Simulation summary

Calculations on orthorhombic ordered Mo0.5W0.5Si2 (space group Cmmm) with DFT-r2SCAN (remark: doubtful) yield a DOS within ~0.2 eV of E_F of 0.069 states/eV per atom.